Simulation summary

A C atom (in C2H5O; bonded to 3 H and C) of the adsorbed product of the step OH* + EtOH → OEt* + H2O on hydroxylated wurtzite ZnO(0001), with 5.6 bridging OH per nm² (coverage 0.92 per nm²) was studied in r²SCAN+rVV10 (remark: the slab has an unscreened polarization field; the product may have lower forms), where its C-H bond length (min) equals 1.09 Å, its largest bonded C–H distance equals 1.10 Å, its length of the C–C bond equals 1.52 Å and its perpendicular height above the outermost heavy atom of the adsorbate-free substrate equals 2.0 Å. Within r²SCAN+rVV10, a C atom (in C7H9; bonded to 3 H and C) of the adsorbed product of the step Ru(EtCp)2 → Ru(EtCp)* + EtCp* on clean Ir(111) (at a coverage of 0.98/nm²) (remark: the product may have lower forms) is found to have a C-H bond length (min) of 1.09 Å, a largest bonded C–H distance of 1.10 Å, a length of the C–C bond of 1.52 Å and a perpendicular height above the outermost heavy atom of the adsorbate-free substrate of 3.4 Å. A C atom (bonded to 3 H and Si; one of 2 alike) of intact adsorbed SiMe2(NMe2)2 on bare Pd(111) (coverage 0.95 per nm²) was studied in r²SCAN+rVV10, where its C-H bond length (min) equals 1.09 Å, its largest bonded C–H distance equals 1.10 Å, its d(C–Si) equals 1.85 Å and its perpendicular height above the outermost heavy atom of the adsorbate-free substrate equals 3.1 Å. Within r²SCAN+rVV10, a C atom (bonded to 3 H and Al; one of 2 alike) of intact adsorbed AlMe2Cl on β-Si<sub>3</sub>N<sub>4</sub> (0001) with surface densities of 6.0 nm⁻² for OH and 6.0 nm⁻² for NH (at a coverage of 0.67/nm²) (remark: the surface is metastable, as it has a lower form; a bond of the surface opens) is found to have a C-H bond length (min) of 1.09 Å, a largest bonded C–H distance of 1.10 Å, a d(C–Al) of 1.96 Å and a perpendicular height above the outermost heavy atom of the adsorbate-free substrate of 2.3 Å. Within r²SCAN+rVV10, a C atom (bonded to 3 H and N; C-N 1.50 Å; one of 2 alike) of intact adsorbed SiMe2(NMe2)2 on clean monoclinic HfO<sub>2</sub>(001) slab (at a coverage of 0.95/nm²) (remark: the surface is metastable, as it has a lower form; a bond of the surface opens) is found to have a C-H bond length (min) of 1.09 Å, a largest bonded C–H distance of 1.10 Å and a perpendicular height above the outermost heavy atom of the adsorbate-free substrate of 1.6 Å. A C atom (bonded to 3 H and N; one of 2 alike) of intact adsorbed HNMe2 on bare W(110) (coverage 0.88 per nm²) was studied in r²SCAN+rVV10, where its C-H bond length (min) equals 1.09 Å, its largest bonded C–H distance equals 1.10 Å, its d(C–N) equals 1.48 Å and its perpendicular height above the outermost heavy atom of the adsorbate-free substrate equals 3.1 Å. Within r²SCAN+rVV10, a C atom (bonded to 3 H and C) of intact adsorbed HNEtMe on clean Rh(111) (at a coverage of 1.01/nm²) is found to have a C-H bond length (min) of 1.09 Å, a largest bonded C–H distance of 1.10 Å, a length of the C–C bond of 1.51 Å and a perpendicular height above the outermost heavy atom of the adsorbate-free substrate of 3.2 Å. Within r²SCAN+rVV10, a C atom (bonded to 2 H, C and Ga; C-C 1.53 Å, C-Ga 1.99 Å) of intact adsorbed GaEt3 on clean monoclinic ZrO<sub>2</sub>(-111) slab (at a coverage of 0.75/nm²) is found to have a C-H bond length (min) of 1.09 Å, a largest bonded C–H distance of 1.10 Å and a perpendicular height above the outermost heavy atom of the adsorbate-free substrate of 2.9 Å. A C atom (in C2H5; bonded to 3 H and C, and to Co of the surface) of the adsorbed product of the step ZnEt2 → ZnEt* + Et* on bare Co(0001) (coverage 1.19 per nm²) was studied in r²SCAN+rVV10 (remark: the product may have lower forms), where its C-H bond length (min) equals 1.09 Å, its largest bonded C–H distance equals 1.13 Å, its length of the C–C bond equals 1.53 Å, its interatomic distance of the C-Co bond (adsorbate to substrate) equals 2.36 Å and its perpendicular height above the outermost heavy atom of the adsorbate-free substrate equals 2.5 Å. Within r²SCAN+rVV10, a C atom (in C6H18N3Zr; bonded to 3 H and N; one of 6 alike) of the adsorbed product of the step N-H* + Zr(NMe2)4 → N-Zr(NMe2)3* + HNMe2 on TiN(111), with a full layer of NH in the places of the next N (coverage 1.08 per nm²) (remark: an idealized termination; the product may have lower forms) is found to have a C-H bond length (min) of 1.09 Å, a largest bonded C–H distance of 1.11 Å, a d(C–N) of 1.45 Å and a perpendicular height above the outermost heavy atom of the adsorbate-free substrate of 3.5 Å. Within r²SCAN+rVV10, a C atom (bonded to 3 H and C) of intact adsorbed Pt(MeCp)Me3 on bare Ge(100) in the p(2×2) buckled-dimer reconstruction (at a coverage of 0.78/nm²) (remark: partly dissociated, with a bond stretched by over 18%; at best metastable, as a reacted form is lower) is found to have a C-H bond length (min) of 1.09 Å, a largest bonded C–H distance of 1.10 Å, a length of the C–C bond of 1.49 Å and a perpendicular height above the outermost heavy atom of the adsorbate-free substrate of 2.6 Å.